DFT results

compound  symmetry  method  result
monoclinic Ag4 Al3  Cm  r2SCAN meta-GGA  average Bader charge of Ag -0.54 e; average Bader charge of Al 0.72 e
rhombohedral Cl3 Rh1 Te6  R-3c  r2SCAN+rVV10  average Bader charge of Rh -0.13 e; average Bader charge of Te 0.31 e; average Bader charge of Cl -0.59 e
CrPd12Zn3  P4/mmm  r2SCAN meta-GGA  average Bader charge of Cr 1.04 e; average Bader charge of Pd -0.23 e; average Bader charge of Zn 0.57 e
InGaAlSb3  Imm2  r2SCAN+rVV10  average Bader charge of In 0.51 e; average Bader charge of Ga 0.39 e; average Bader charge of Al 1.79 e; average Bader charge of Sb -0.90 e